Computed values

Calculations on FeCuGa₂ in P4/mmm (+1.2% uniaxial strain along [001]) with GGA-PBEsol yield a mean transverse strain of -0.467 %.
Calculations on Ba₂Zn₇Ge in P4̄m2 with GGA-PBEsol yield a calculated band gap of 0.00 eV.
With HSE, we obtain for TiNi₅ in P6₃/mmc (remark: doubtful: it includes the strain energy of another functional's geometry) a formation energy of -0.01 eV/atom.
With HISS, we obtain for Hf₃MnPd₁₂ in P4/mmm (+1.5% shear strain between [001] and [110]) a calculated band gap of 0.00 eV.
Calculations on AgCrTeF₂ in P4/mmm (spins up-up-down) with HSE yield a largest spin moment on one atom of 3.377 μB.
With GGA-PBEsol, we obtain for CoNi₅ in P4/mmm a formation energy of 0.00 eV/atom.
With SOGGA11, we obtain for V₃GeN₂ in P6₃/mmc a formation energy of -0.90 eV/atom.
With HSE, we obtain for AgTl5 in I4/mcm a volume of 29.2 Å³/atom.
With HSE, we obtain for FeCo₉Ni₂ in P3m1 a formation energy of -0.08 eV/atom.
Calculations on Pb₅HgSeTe₅ in P3m1 with GFN1-xTB (tight binding) yield a volume of 28.9 Å³/atom.
Calculations on ordered Zn₀.₆Cd₀.₄S₀.₄Te₀.₆ in Cm with r²SCAN yield a formation energy of -0.66 eV/atom.
With PBEsol+D3(BJ), we obtain for K₂LiGaF₆ in Fm3̄m (at 7.5 GPa) a mean electron effective mass of 0.68 m_e.
Calculations on CrV2WN4 in P-6m2 (+1.5% uniaxial strain along [0001]) with SOGGA yield a volume of 8.7 Å³/atom.
Calculations on Co₂InAg₃Cu₄ in Amm2 with r2SCAN+rVV10 yield a density of states within about 0.2 eV of the Fermi level of 0.430 states/eV per atom, a spin polarisation near the Fermi level of -26.02 % and a largest spin moment on one atom of 1.873 μB.
With GGA-PBEsol, we obtain for Sr₂CoWO₆ in Fm3̄m (+0.8% biaxial strain in the (001) plane) a density of 6.965 g/cm³, a mean distance to the nearest neighbour of 2.102 Å, a shortest distance from Sr to its first shell of neighbours of 2.781 Å, a longest distance from Sr to its first shell of neighbours of 2.802 Å and a strain normal to the (001) plane of -0.725 %.
Calculations on Ta₅Ga₃ in I4/mcm (+1.6% biaxial strain in the (110) plane, other dimensions held) with PET-MAD-S 1.6 (machine-learned potential) yield an energy relative to the unstrained cell of 10.18 meV/atom and a mean in-plane stress, positive in tension of 6.001 GPa.
With TASK, we obtain for Cd₂Hg₃ZnS₆ in P3m1 a mean electron effective mass of 0.15 m_e.
With GGA-PBEsol, we obtain for Sr₃RuFe₂O₉ in P3̄m1 (+0.5% biaxial strain in the (11-20) plane) a net magnetic moment of 0.65 μB/atom.
Calculations on Pb3CdSe4 in Amm2 (at 1 GPa) with TASK yield an onset of strong absorption (10 per μm) of 2.333 eV, a reflectance at 589 nm of 36.59 %, a refractive index at 589 nm of 4.058, a refractive index at 193 nm of 1.170 and an extinction coefficient at 193 nm of 1.983.
Calculations on Ga₂S₃ in Cm with MN12-L yield a mean electron effective mass of 0.33 m_e.
Calculations on Cs₂ZnSi in Cmcm with PBEsol+D3(BJ) yield a mean electron effective mass of 0.47 m_e.
With HSE06+D3, we obtain for C₂N₄O₄Te₃ in C2/c (+1.2% uniaxial strain along [010]) a calculated band gap of 1.35 eV.
Calculations on Cu2HgSnSSe3 in Cm (-1.5% uniaxial strain along [001]) with r²SCAN yield an energy relative to the unstrained cell of 1.076 meV/atom and a uniaxial stress, positive in tension of -0.903 GPa.
With SCAN+rVV10, we obtain for ZrPt₂S₃Se₃ in P3m1 a volume of 21.0 Å³/atom.
With HSE06+BSE, we obtain for Zn2MoO5 in C2 a binding energy of the lowest direct exciton of 0.884 eV, an energy of the lowest bright exciton of 3.004 eV and a refractive index at 589 nm with excitons of 2.434.
Calculations on Ag3AsS3Te in R3m with r²SCAN yield a volume of 34.0 Å³/atom.
With vdW-DF-cx, we obtain for HfAu₄Cd in C2/m a density of states within about 0.2 eV of the Fermi level of 0.319 states/eV per atom.
With EAM (force field), we obtain for FePd₂Ni in P2/m a bulk modulus of 168 GPa.
Calculations on MoGeO₄ in P4̄2₁m with r²SCAN yield a density of states within about 0.4 eV of the Fermi level of 0.172 states/eV per atom, a spin polarisation near the Fermi level of 91.55 %, a largest spin moment on one atom of 1.762 μB and an energy relative to the I41md order of 2.945 meV/atom.
Calculations on BaSrTi2O6 in Imm2 with r²SCAN yield a lattice constant a of 5.614 Å, a lattice constant b of 7.898 Å, a lattice constant c of 5.626 Å, a density of 5.547 g/cm³ and a mean distance to the nearest neighbour of 2.080 Å.
Calculations on ordered Mg₀.₅Cd₀.₅CoNiIn in P4̄m2 with SevenNet-l3i5 (machine-learned potential) yield a volume of 15.0 Å³/atom.
With MACE-MPA-0+D3(BJ) (machine-learned potential), we obtain for ilmenite-type ZnSiO3 in R-3 (+1.2% uniaxial strain along [0001]) an energy relative to the unstrained cell of 1.051 meV/atom and a uniaxial stress, positive in tension of 3.057 GPa.